DFT results

According to PET-MAD-S 1.6 (machine-learned potential), Hg2PCl (R3m) (remark: without LO-TO splitting) has a highest zone-center phonon of 302 cm-1.

According to DFT-PBEsol, K2TaNbO6 (P4/mmm) has a formation energy of -2.70 eV/atom.

At the BLYP level, Y2PtZn (P4/mmm) (+1% biaxial strain in the (001) plane) shows a volume of 22.9 Å³/atom.

According to DFT (LDA), Sn3Ge5Se7Te (Pm) (strained +3.6% in shear between [100] and [010]) (remark: doubtful: the k-points may have missed a band edge, or a crossing of bands) has an electron effective mass of 0.19 m_e.

At the DFT-r2SCAN level, SrZn2PAs (P4mm) shows a volume of 24.0 Å³/atom.

At the DFT-PBEsol level, Au2Ag (P63/mmc) (on the lattice of Au2Cu) shows a density of states within about 0.2 eV of the Fermi level of 0.256 states/eV per atom.

According to PBE+U, Fe3BiF12 (Im-3m) has a formation energy of -2.65 eV/atom.

At the MACE-MPA-0 (machine-learned potential) level, ThAl2 (P6/mmm) (-1.2% uniaxial strain along [0001]) (remark: without LO-TO splitting) shows a highest zone-center phonon of 379 cm-1.

At the MACE-MPA-0 (machine-learned potential) level, BaMn2SbBi (P3m1) (remark: without LO-TO splitting) shows a highest zone-center phonon of 145 cm-1.

At the DFT (LDA) level, VTaS5 (Pmm2) (at p = 3 GPa) shows a density of states within about 0.4 eV of the Fermi level of 0.601 states/eV per atom, a spin polarisation near the Fermi level of 1.80 % and a largest spin moment on one atom of 0.140 μB.

At the DFT-PBE level, rhombohedral barium titanium oxide (R3m) ((0001) plane strained biaxially by +3%) shows an energy relative to the unstrained cell of 18.05 meV/atom and a mean in-plane stress, positive in tension of 6.838 GPa.

At the HSE06@PBE level, C3Si (P-4m2) shows a calculated smallest direct gap of 2.917 eV.

At the PET-OMAD-S (machine-learned potential) level, an ultrathin sheet of BiSbS3 shows a mean in-plane Young's modulus of the sheet of 54.35 N/m.

According to DFT (LDA), IrCo (R-3m) has a lattice constant a of 2.612 Å, a lattice constant c of 12.32 Å, a density of 17.19 g/cm³ and a mean distance to the nearest neighbour of 2.548 Å.

At the DFT-PBEsol level, ordered Ta1.5Nb1.5Ga (Pmm2) (-2% uniaxial deformation along [100]) shows a density of states within about 0.2 eV of the Fermi level of 1.243 states/eV per atom, an energy relative to the unstrained cell of 5.590 meV/atom and a uniaxial stress, positive in tension of -5.604 GPa.

According to optB86b-vdW, cubic scandium mononitride has a Poisson's ratio (Hill average) of 0.189, a longitudinal speed of sound in a polycrystal of 9.963 km/s, a transverse speed of sound in a polycrystal of 6.168 km/s and an elastic Debye temperature of 901.6 K. Experiment gives it a Debye temperature of 721 K.

At the DFT-PBEsol level, ordered In0.5Ga0.5N (P3m1) (-0.75% uniaxial deformation along [1-100]) shows a lowest optical phonon at the zone centre (negative if imaginary) of 104.8 cm⁻¹.

At the LDA (VWN) level, Pd2BaAs2 (P4/mmm) shows a density of states within about 0.2 eV of the Fermi level of 0.483 states/eV per atom.

According to DFT-r2SCAN, Nb3Zr2C2N3 (R3m) (at p = 6 GPa) has a lattice constant a of 3.178 Å, a lattice constant c of 38.74 Å, a density of 7.750 g/cm³ and a mean distance to the nearest neighbour of 2.222 Å.

According to GLLB-SC, Zn5CdS3Se3 (P3m1) has a calculated smallest direct gap of 2.138 eV.

At the DFT-PBEsol level, CdHgTe2 (P-4m2) shows a lattice constant a of 4.604 Å, a lattice constant c of 6.496 Å, a density of 6.853 g/cm³, a mean distance to the nearest neighbour of 2.815 Å, a shortest distance from Hg to its first shell of neighbours of 2.821 Å and a longest distance from Hg to its first shell of neighbours of 2.821 Å.

At the DFT-PBE level, strontium difluoride (Pmc21) shows a density of 3.905 g/cm³, a mean distance to the nearest neighbour of 2.441 Å, a lattice constant a of 3.760 Å, a lattice constant b of 4.429 Å, a lattice constant c of 6.416 Å and a shortest distance from Sr to another atom of 2.372 Å. As measured, SrF2 (fluorite, Fm-3m) has a density of 4.25 g/cm³ (directly measured, not X-ray density).

According to PBE+D3(BJ), PtNbSe2Te2 (P2/m) (at p = 0.5 GPa) has a lattice constant a of 5.735 Å, a lattice constant b of 3.677 Å, a lattice constant c of 6.736 Å, a density of 8.204 g/cm³, a mean distance to the nearest neighbour of 2.631 Å and a shortest distance from Te to its first shell of neighbours of 2.691 Å.

According to DFT-PBE, SnBiF (P3m1) (remark: doubtful) has a mean Fermi velocity of 6.741 10⁵ m/s.